Simulation summary

* Mg11InSe8S4 (space group P1, no. 1), spin-paired calculation: HSEsol calculated electronic band gap 1.4 eV